Calculated properties

We ran r²SCAN on B-doped wurtzite Al₀.₆₇Sc₀.₃₃N with B on 8.33% of cation sites ((0001) film, εxx = εyy = -2%, single SQS cell (Al₂₈Sc₁₆B₄N₄₈), single ferroelectric domain) (remark: not checked against measurements) and found that its piezoelectric tensor element e33 is 1.61 C/m2, its piezoelectric tensor element e31 is -0.72 C/m2, its piezoelectric tensor element e15 is -0.39 C/m2 and its piezoelectric stress constant e31,f of a clamped thin film is -1.58 C/m2. We ran PBEsol on ferroelectric orthorhombic (Pca2_1) ZrO₂ with 3.12% uncompensated oxygen vacancies (per O site) (epitaxial (111) film, +2% in-plane biaxial strain, Zr₃₂O₆₂ supercell, single domain, 1 = long axis, 3 = direction of P with fluorite as reference) (remark: not checked against measurements) and found that its piezoelectric tensor element e33 is -1.82 C/m2, its piezoelectric tensor element e31 is -2.01 C/m2, its piezoelectric tensor element e32 is -1.89 C/m2, its piezoelectric tensor element e15 is -0.36 C/m2 and its piezoelectric tensor element e24 is 0.79 C/m2. When wurtzite GaN with Sc on 50% of the cation sites, with the dopants filling whole columns along c (stress-free, Ga24Sc24N48 cell, single domain) is calculated with r²SCAN+rVV10 (remark: not checked against measurements), the piezoelectric tensor element e33 is 2.36 C/m2, the piezoelectric tensor element e31 is -0.60 C/m2, the piezoelectric tensor element e15 is -0.21 C/m2 and the piezoelectric stress constant e31,f of a clamped thin film is -2.34 C/m2. When wurtzite-type AlN with magnesium substituted on 16.7% and hafnium on 16.7% of the cation sites ((0001) film, εxx = εyy = +2%, single SQS cell (Al₃₂Mg₈Hf₈N₄₈), single ferroelectric domain) is calculated with r²SCAN (remark: not checked against measurements), the piezoelectric tensor element e33 is 2.99 C/m2, the piezoelectric tensor element e31 is -0.59 C/m2, the piezoelectric tensor element e15 is -0.13 C/m2 and the piezoelectric stress constant e31,f of a clamped thin film is -2.54 C/m2. We ran HSE06 on Pca2₁ ZrO₂ with 6.25% Bi on cation sites, compensated by vacancies on 1.56% of O sites (cell and ions relaxed to zero stress, single Zr₃₀Bi₂O₆₃ SQS cell, single-domain state, 1 along the long axis, 3 along P measured from the fluorite phase) (remark: not checked against measurements) and found that its piezoelectric tensor element e33 is -1.31 C/m2, its piezoelectric tensor element e31 is -2.15 C/m2, its piezoelectric tensor element e32 is -1.83 C/m2, its piezoelectric tensor element e15 is -0.40 C/m2 and its piezoelectric tensor element e24 is 0.58 C/m2. We ran HSE06 on wurtzite-type AlN with magnesium substituted on 8.33% and tin on 8.33% of the cation sites (zero pressure, one Al₄₀Mg₄Sn₄N₄₈ SQS, single-domain state) (remark: not checked against measurements) and found that its piezoelectric tensor element e33 is 1.64 C/m2, its piezoelectric tensor element e31 is -0.64 C/m2, its piezoelectric tensor element e15 is -0.36 C/m2 and its piezoelectric stress constant e31,f of a clamped thin film is -1.16 C/m2. We ran r²SCAN on wurtzite-type AlN with magnesium substituted on 8.33% and zirconium on 8.33% of the cation sites ((0001) film, εxx = εyy = -2%, single SQS cell (Al₄₀Mg₄Zr₄N₄₈), single ferroelectric domain) (remark: not checked against measurements) and found that its piezoelectric tensor element e33 is 1.43 C/m2, its piezoelectric tensor element e31 is -0.75 C/m2, its piezoelectric tensor element e15 is -0.47 C/m2 and its piezoelectric stress constant e31,f of a clamped thin film is -1.23 C/m2. When Y–Ce co-doped polar o-phase Hf₀.₅Zr₀.₅O₂ (Pca2_1) with Y on 6.25% and Ce on 3.12% of cation sites, compensated by vacancies on 1.56% of O sites (cell and ions relaxed to zero stress, single Zr₁₅Hf₁₄Y₂CeO₆₃ SQS cell, single-domain state, 1 along the long axis, 3 along P measured from the fluorite phase) is calculated with PBEsol (remark: not checked against measurements), the piezoelectric tensor element e33 is -1.29 C/m2, the piezoelectric tensor element e31 is -1.10 C/m2, the piezoelectric tensor element e32 is -1.49 C/m2, the piezoelectric tensor element e15 is -0.13 C/m2 and the piezoelectric tensor element e24 is 0.70 C/m2.